Computed values

## Ga2AlAsSb2 (Imm2), at the lattice parameters of Ga2AlPSb2
r²SCAN results
calculated smallest valence-to-conduction band gap at the same k-point: 1.294 eV

## SnPt3Te8 (C2/m)
OFR2 results
electronic density of states near the Fermi level (within about 0.4 eV): 0.357 states/eV per atom

## Ag3AuS2 (R32)
LDA results
remark: doubtful: it includes the strain energy of another functional's geometry
E_f: 0.0 eV per atom

## Rb2AuCl (Fm-3m)
r²SCAN results
E_f: -1.2 eV per atom

## ScCuOTe (P4/nmm)
r²SCAN results
volume: 17 Å3/atom

## PdAuMg (I4mm)
SevenNet-l3i5 (machine-learned potential) results
E_f: -0.5 eV per atom

## Ba2La4SO7 (R3m), +3% biaxial strain in the (0001) plane
GAM results
elastic strain energy: 14.54 meV per atom
average of the two in-plane principal stresses (tension taken as positive): 3.797 GPa

## MgMn3Se3Te (P3m1)
GGA-PBEsol results
remark: not the ground state
volume: 26 Å3/atom